We ran PBE on Bi1 Ga1 O3 (I4/mcm) (constrained to the LuGaO3 lattice) and found that its mean distance to the nearest neighbour is 2.016 Å and its mean distance from the Bi site to its 4 nearest neighbours is 2.394 Å. When In2AlAs3 (Imm2) is calculated with PBEsol, the lowest optical phonon at the zone centre (negative if imaginary) is 52.74 cm⁻¹. We ran LDA on B1 Ca3 N3 (P4/mmm) ([100] axis strained uniaxially by +2.25%) and found that its mean electron mass is 0.35 electron masses. When Mg2SnGeO6 (R3) is calculated with mBJ, the hole mass (harmonic mean over directions) is 2.295 m_e.